Computed values

rev-vdW-DF2 predicts that the reaction Si2H6* → 2 SiH3* on Si-terminated Mo3Si(110) precovered with 3.7 PF3 per nm² (1.35 nm² cell) (remark: the layer rearranges into a higher form than its reference, and a lower one may exist; the saddle is mainly another motion than the bond's breaking) has a Si-Si distance in the transition state (breaking bond) of 2.39 Å, a magnitude of the transition state's imaginary frequency (rigid slab) of 59 cm-1, a net Bader charge on the adsorbate in the transition state of -0.22 e and a zero-point correction to the forward barrier of -0.03 eV.